{"compound": "L12 Ni3In", "system": "Au-on-Ni substitution (Au_Ni), 1/24 substitution", "method": "DFT (LDA)", "remark": "doubtful: the smearing may have much effect on the result", "total spin magnetic moment of the cell [Bohr magnetons]": 0.001, "max. atomic spin moment m_s [Bohr magnetons]": 0.000}
{"compound": "Sn2Ge7Si3", "space_group": "Cm", "system": "Al substituting for Si (next to 2 Ge and 2 Si), 11.1% Al", "method": "DFT (r2SCAN)", "calculated energy gap between occupied and unoccupied states [eV]": 0.000}
{"compound": "tetragonal germanium disulfide", "space_group": "P4_2/nmc, tetragonal", "system": "Mo-on-Ge substitution (Mo_Ge), 1/8 substitution", "method": "r2SCAN+D3(BJ)", "calculated energy gap between occupied and unoccupied states [eV]": 0.130}
{"compound": "monoclinic Co-Ag-Al compound Co3Ag2Al(100) slab", "space_group": "C2/m, monoclinic", "system": "8.1 Å slab", "method": "SOGGA", "remark": "doubtful: it includes the strain energy of another functional's geometry", "E_surf [J/m2]": 2.00}
{"compound": "orthorhombic calcium copper platinum oxide CaCuPtO4", "space_group": "Imma, orthorhombic", "system": "F-on-O substitution (F_O) (4-fold site), 1/16 substitution", "method": "DFT (r2SCAN)", "unit-cell edge length a [Å]": 5.740, "unit-cell parameter b [Å]": 6.100, "c-axis lattice parameter [Å]": 9.984, "average distance from the dopant site to its 4 nearest neighbors [Å]": 2.494, "relative change in volume per atom [%]": -2.412}
{"compound": "monoclinic gallium scandium indium nitride GaScInN3", "space_group": "Cc, monoclinic", "method": "DFT (r2SCAN)", "V/N [A^3/atom]": 13.8}
{"compound": "Mg3IrZn8", "space_group": "Cm", "system": "neutral Zn vacancy (site 2 of 4), 36-atom cell", "method": "DFT (r2SCAN)", "average outward breathing displacement of the defect's nearest neighbours [Å]": -0.076, "maximum atomic displacement in the host lattice [Å]": 0.104}
{"compound": "rhombohedral GaAl3BAs5(11-20) slab", "space_group": "R3m, rhombohedral", "system": "5.8 Å slab", "method": "hybrid DFT (HSE06)", "ionization potential (IP) [eV]": 5.08}
{"compound": "monoclinic ZrSn3TeS7", "space_group": "Pm, monoclinic", "method": "HSE06+D3(BJ)", "remark": "doubtful: it includes the strain energy of another functional's geometry", "ΔE_mix vs. P2/m ZrSn3S8 and P2/m ZrSn3Te8 [meV atom⁻¹]": 11.20}
{"compound": "trigonal Cd3SSe2", "space_group": "P3m1, trigonal", "system": "neutral S vacancy defect (v_S) (site 1 of 2), 36-atom supercell", "method": "DFT (r2SCAN)", "average outward breathing displacement of the defect's nearest neighbours [Å]": -0.349, "maximum atomic displacement in the host lattice [Å]": 0.842}
{"compound": "In4GaAs5", "space_group": "I-4", "system": "(100) surface, 19.0 Å film", "method": "MS0", "remark": "doubtful: it includes the strain energy of another functional's geometry", "E_surf [J/m2]": 0.83}
{"compound": "Zr3RuO", "space_group": "Cmcm", "method": "DFT-PBEsol", "ΔE_f [eV/atom]": -1.36}